Formula & Symmetry & System & Method & Interaction energy of the pair (negative for attraction) [eV] \\
\hline
Hf$_{10}$Pd$_5$Pt & #65 & close dopant pair & SevenNet-0 (machine-learned potential) & 0.030 \\
TaIr$_8$Al$_{27}$ & #8 & close dopant pair & PET-MAD-S 1.6 (machine-learned potential) & -0.652 \\